Calculated properties

compound  space group  case  theory  remark  result
cubic Y2O3  Ia-3  interstitial H, charge 0, spin 1/2, about C3 symmetry  r²SCAN on HSE06 geometries  this charge is never the stable one  total spin population on the H atoms 0.58 electrons; total spin population on the O atoms 0.41 electrons; total spin population on the Y atoms 0.00 electrons
a-HfO₂/a-In₂O₃ interface with a nearby oxygen vacancy  -  2.0 Å into the amorphous HfO2 from interface 1, total charge 0, reaction: the O vacancy + H2 → 2 H on its cations  r2SCAN  one path at one site in one model; the H2 is bound to the site; a lower spin state wasn't relaxed; not checked against measurements  reverse activation energy 1.12 eV
Ga2O3  C2/m  slip by [001] on (100), between atomic planes 1.82 Å apart, axes b < c < a  r2SCAN  not checked against measurements  unstable stacking-fault energy, relaxed only along the normal 1535 mJ/m²; fractional slip displacement at the energy maximum, relaxed only along the plane normal 0.72; maximum restoring stress, relaxation along the plane normal only 22.18 GPa
non-crystalline Si₃N₄ with 4.3 surface NH₂ and 4.3 surface NH per square nanometer  -  reaction N-H* + Ru(EtCp)2 → N-Ru(EtCp)* + EtCpH (Ru(EtCp)2 = bis(ethylcyclopentadienyl)ruthenium) at a full inhibitor layer of benzoic acid (bound by PhCOOH + NH2* → C7H5O2* + NH3; 4.3 per nm²), in-plane cell area 1.16 nm², pressure of the gas 10 Pa  transition-state theory on rev-vdW-DF2//r²SCAN+rVV10  not checked against measurements; from a constrained structure, not a true saddle; its edge-sharing tetrahedra may be unusually reactive; one patch of a glass that a learned potential made; the final products' energy is unknown; the slab has a lower form; with estimated vibrations  lg(r_net / s⁻¹) per site, competing pathways excluded, T = 150 °C -112.7; lg(r_net / s⁻¹) per site, competing pathways excluded, T = 250 °C -91.5; lg(r_net / s⁻¹) per site, competing pathways excluded, T = 350 °C -77.0
LiPtGa₂  Fm-3m, No. 225  J ⟂ [110] within the (001) surface plane, single crystal, Fuchs-Sondheimer-type diffuse surfaces with p = 0  r²SCAN + a Boltzmann size-effect model  not checked against measurements; its bulk resistivity comes from a calculation that missed its lab check  ρ_film (5 nm, 295 K) 21.7 uOhm cm; ρ_film (10 nm, 295 K) 16.4 uOhm cm; ρ_film (20 nm, 295 K) 13.4 uOhm cm
a free-standing (110) film of 3 cation layers cut from α-PbO2-type (Pbcn) TiO2  -  indexed on a 4.5 × 5.5 × 4.9 Å cell, bare  one-shot HSE06 on r²SCAN+rVV10 orbitals and geometries  not checked against measurements; one-shot gaps come out too wide in this compound; the k-mesh can miss a band edge  mean electron affinity χ of the two faces, referenced to the bulk conduction band minimum 3.58 eV
the reaction HCOOH* → COOH* + H* on Rh(111) precovered with 9.9 CO per nm²  -  1.01 nm² cell  rev-vdW-DF2  this method missed its lab check on clean surfaces' barriers; the clean surface's value is doubtful  change in transition-state energy from the clean surface, with both energies relative to the gas 0.63 eV
amorphous phase of In-Ga-Zn-O with 3:1:2 cation stoichiometry  -  In atom (bonded to 5 O; 3.50 Å from the defect) at interstitial H (charge -1; as H on metal; nearest metals In at 1.8 Å, Zn at 1.8 Å, In at 2.8 Å, Zn at 2.8 Å and Zn at 3.0 Å)  r2SCAN  not checked against measurements; a learned potential made the glass; usually not the lowest form at this charge; includes a lasting rearrangement of the glass; without the cell's charged background, about 0.2 eV higher per unit of positive charge; with the core hole its sign may differ  In 1s XPS binding energy shift (initial-state approximation) referenced to the mean of all In sites in the defect-free film 0.04 eV; In 1s binding energy shift without final-state effects, relative to the same atom in the absence of the defect 0.18 eV
(101) face of alpha-cristobalite SiO₂ carrying 4.9 hydroxyls per square nanometre as single silanols  -  F atom (in F4P; bonded to P; F-P 1.55 Å; one of 2 alike) of reacted PF5 (split into F4HOP (with OH from the slab, with no bond to the surface) and F (on Si)), coverage 0.61 × 10¹⁴ cm⁻²  r²SCAN ΔSCF on r²SCAN+rVV10 geometries  not checked against measurements; other products may be lower  F 1s core-electron binding energy (CEBE) shift referenced to the mean CEBE of the inequivalent F atoms attached to P in an isolated PF₅ molecule -1.15 eV; initial-state part of the F 1s shift (relative to F bonded to P in gaseous PF5, the mean over its unlike such atoms) -0.43 eV; final-state (screening) part of the F 1s shift (relative to F bonded to P in gaseous PF5, the mean over its unlike such atoms) -0.72 eV
wurtzite Al0.83Sc0.17N with Y on 2.08% of the cation sites  -  stress-free, one quasi-random Al39Sc8YN48 cell  PBEsol  -  stiffened longitudinal acoustic velocity along c 9.34 km/s
the aqueous equilibrium [Ru(H2O)6]³⁺ + C9H6NO⁻ ⇌ [Ru(C9H6NO)(H2O)4]²⁺ + 2 H2O  -  ligand, in any protonation state: 8-hydroxyquinolinate  LC-ωPBE-D3(BJ)/SMD//B3LYP-D4 with no outer waters  the same calculation in ωB97M-V/SMD missed its lab check; the method's mean absolute error on like measurements is 8.8 log units  common logarithm of the equilibrium binding constant at 25 °C 37.4
the reaction AlH(CH3)2* → Al(CH3)2* + H* on Al-terminated θ-CuAl2(001)  -  -  harmonic transition-state theory on r²SCAN+rVV10//rev-vdW-DF2  the same calculation in rev-vdW-DF2 missed its lab check on barriers  log10 of the rate constant of the forward reaction in s⁻¹ at 200 °C 7.0; log10 of the rate constant of the forward reaction in s⁻¹ at 300 °C 8.1; log10 of the rate constant of the forward reaction in s⁻¹ at 400 °C 8.9; log10 of the reverse rate coefficient in s⁻¹ per surface site at 300 °C, for unit coverages of the reacting species 12.4; common logarithm of the reaction probability per molecule striking the surface from the gas at 300 °C 0.0